Simulation summary

## monoclinic Ni₂MnFe in C2
r2SCAN results
remark: doubtful: the reference from which the result counts may be unsound
excess enthalpy over a mechanical mixture of P2/m NiFe and P2/m NiMn: 19.51 meV/atom